r²SCAN ΔSCF on r²SCAN+rVV10 geometries predicts that a surface Zn atom (bonded to 3 O, and to O of the adsorbate; 1.2 Å below the adsorbate-free surface's top heavy atom) beside reacted iPrOH (split into C3H7O (on Zn) and H (on O)) on hydroxylated w-ZnO(0001) with a bridging OH coverage of 5.6 nm⁻² (coverage 0.92 × 10¹⁴ cm⁻²) (remark: the slab has an unscreened polarization field; the slab's own field lowers the top's lines by roughly 0.2 eV against the substrate's; other products may be lower) has a zinc 2p3/2 core-electron binding energy shift (ΔCEBE) from the same level in the substrate of 0.14 eV and a Zn 2p3/2 BE shift from the substrate line (initial-state part only) of -0.04 eV.